Simulation summary

| formula | space group | theory | result |
|---|---|---|---|
| V₅SbO₁₅ | P4/n, no. 85 | r2SCAN+rVV10 | minimum optical vibrational frequency 61 cm^-1; highest zone-centre phonon wavenumber with the longitudinal-optical (LO) correction 1015 cm^-1 |
| α-quartz SiO2 | P3221 | r2SCAN | minimum optical vibrational frequency 130 cm^-1; width of the negative-permittivity region between 770 and 1250 cm⁻¹ 151 cm^-1 |
| Sn₂Li₂Te₃ | R3̄m, no. 166 | r2SCAN+rVV10 | minimum optical vibrational frequency 30 cm^-1; highest zone-centre phonon wavenumber with the longitudinal-optical (LO) correction 329 cm^-1 |
| Ti₁₆O₃₁ | Amm2, no. 38 | PBEsol+U | minimum optical vibrational frequency -1071 cm^-1 |